1. amorphous HfO2 surface with an OH density of 6.7 nm⁻², tetrakis(dimethylamido)hafnium adsorbed on a full inhibitor layer of isopropanol (bound by iPrOH + OH* → C3H7O* + H2O; 5.0 per nm²), 10 Pa gas pressure, 1.19 nm² cell: transition-state theory on ωB97M-V//r2SCAN+rVV10 (remark: not checked against measurements; one patch of a glass that a learned potential made; with estimated vibrations) base-10 logarithm of the equilibrium fractional coverage of the intact adsorbate at 250 °C, without reactions -7.9
2. bare TiN(100) slab, inhibitor layer of CF3C2H4SH (bound by CF3C2H4SH → C3H4SF3* + ½ H2), lateral cell area: 1.78 nm²: rev-vdW-DF2//r2SCAN+rVV10 (remark: r2SCAN+rVV10 missed its lab check on layers' densities and losses; its electronic state is in doubt; the full layer is bonded otherwise than a lone molecule) saturation uptake per unit area, until sites run out or further molecules gain over 0.7 eV less than the first 5.6 molecules per nm²